derived from diffusion Monte Carlo on cohesion (with LDA's fixed nodes) and from the RPA on formation and cohesion (on r²SCAN's orbitals) run on LiB2C5N [Amm2] finished: cohesive energy missed by the RPA = 0.38 eV atom⁻¹
derived from diffusion Monte Carlo on cohesion (with LDA's fixed nodes) and from the RPA on formation and cohesion (on r²SCAN's orbitals) run on BaCaB4C4 [P4/nbm] finished: cohesive energy missed by the RPA = 0.45 eV atom⁻¹
derived from diffusion Monte Carlo on cohesion (with LDA's fixed nodes) and from the RPA on formation and cohesion (on r²SCAN's orbitals) run on 3C-carborundum finished: cohesive energy missed by the RPA = 0.34 eV atom⁻¹
derived from diffusion Monte Carlo on cohesion (with LDA's fixed nodes) and from the RPA on formation and cohesion (on r²SCAN's orbitals) run on zinc-blende beryllium monosulfide [F-43m] finished: cohesive energy missed by the RPA = 0.11 eV atom⁻¹
derived from diffusion Monte Carlo on cohesion (with LDA's fixed nodes) and from the RPA on formation and cohesion (on r²SCAN's orbitals) run on MgF2 [Pbcn] finished: cohesive energy missed by the RPA = 0.25 eV atom⁻¹
derived from diffusion Monte Carlo on cohesion (with LDA's fixed nodes) and from the RPA on formation and cohesion (on r²SCAN's orbitals) run on Be2SiO4 [I-42d] finished: cohesive energy missed by the RPA = 0.24 eV atom⁻¹
derived from diffusion Monte Carlo on cohesion (with LDA's fixed nodes) and from the RPA on formation and cohesion (on r²SCAN's orbitals) run on B1 magnesium selenide finished: cohesive energy missed by the RPA = 0.14 eV atom⁻¹
derived from diffusion Monte Carlo on cohesion (with LDA's fixed nodes) and from the RPA on formation and cohesion (on r²SCAN's orbitals) run on aluminum orthoarsenate [I-4] finished: cohesive energy missed by the RPA = 0.27 eV atom⁻¹